{"formula": "conversion of HCl and In(OH)₂(AsH₂)(H₂O) to AsH₃ and InCl(OH)₂(H₂O) in an aqueous medium", "case": "1 M in pure H2O, no dissociation, no explicit solvent waters", "xc": "DLPNO-CCSD(T)/CBS//B3LYP-D4 plus ωB97M-V/SMD solvation", "remark": "checked against only a few measurements", "Gibbs energy of reaction at 25 °C [kJ/mol]": -48.8}
{"formula": "aqueous reaction HOOCCOOH + Ta(O)(OH)2(OTa(O)(OH)2) → Ta(O)(OH)2(OC(O)(C(O)(OH))) + Ta(O)(OH)3", "case": "1 M in pure H2O, no dissociation, no explicit solvent waters", "xc": "ωB97M-V/SMD//B3LYP-D4", "remark": "checked against only a few measurements", "Gibbs energy of reaction at 25 °C [kJ/mol]": 17.0, "electronic energy of reaction [kJ/mol]": 23.8}